| crystal | system | functional | remark | bulk modulus K (VRH) [GPa] | Hill shear modulus, G_H [GPa] |
|---|---|---|---|---|---|
| polar orthorhombic (Pca21) Hf0.25Zr0.75O2 with Sr on 6.25% of the cation sites and compensating vacancies on 3.12% of the O sites | fully relaxed, single Zr23Hf7Sr2O62 SQS | r²SCAN | not checked against measurements | 188 | 92 |
| tetragonal (P42/nmc) Hf0.5Zr0.5O2 with La on 3.12% of the cation sites and H on 1.56% of the anion sites | stress-free, one quasi-random Zr16Hf15LaO63H cell | r2SCAN+rVV10 | not checked against measurements | 193 | 64 |
| ZrO2:(Al,Cl) in the polar Pca2₁ phase, 3.12% cation-site Al and 1.56% anion-site Cl | fully relaxed, single Zr31AlO63Cl SQS | LDA | not checked against measurements | 213 | 105 |
| monoclinic (P21/c) HfO2 with Al on 3.12% of the cation sites and P on 3.12% of the cation sites | stress-free, one quasi-random Hf30AlPO64 cell | r2SCAN+rVV10 | not checked against measurements | 214 | 95 |
| Ca/Ta co-doped tetragonal Hf0.5Zr0.5O2 (P42/nmc) with 6.25% Ca and 12.5% Ta on the cation sites | fully relaxed, single Hf13Zr13Ta4Ca2O64 SQS | r2SCAN+rVV10 | not checked against measurements; the tetragonal cell is distorted, and is tetragonal only on average | 136 | 51 |
| Hf0.5Zr0.5O2:(Y,F) in the polar Pca2₁ phase, 3.12% cation-site Y and 1.56% anion-site F | fully relaxed, single Zr16Hf15YO63F SQS | LDA | not checked against measurements | 229 | 113 |
| HfO2:(Sr,Ta) in the polar Pca2₁ phase, on 3.12% and 6.25% of cation sites respectively | fully relaxed, single Hf29Ta2SrO64 SQS | GGA-PBEsol | not checked against measurements | 212 | 109 |